First-principles data

- V_O near the SiO2/4H-SiC(1-100) interface, 2-coordinated site (all Si) in amorphous SiO2, 4.6 Å away from interface 2: r2SCAN (remark: one site in one model; the same calculation in HSE06 missed its lab check) ε(+1/0) − E_VBM, 4H-SiC 1.76 eV